{"formula": "Ca2HfTiO6", "sg": "Pc, no. 7", "xc": "DFT (r2SCAN)", "enthalpy of formation [eV/atom]": -3.54}